At the GFN1-xTB (tight binding) level, tetragonal In<sub>5</sub>PAs<sub>4</sub> in I-4m2, No. 119 ((001) biaxial strain, ε = +1.2%) shows a lowest optical phonon at the zone centre (negative if imaginary) of 15.14 cm⁻¹.

According to N12, monoclinic RuAl<sub>3</sub> in C2/c, No. 15 has a density of states within about 0.2 eV of the Fermi level of 0.717 states/eV per atom.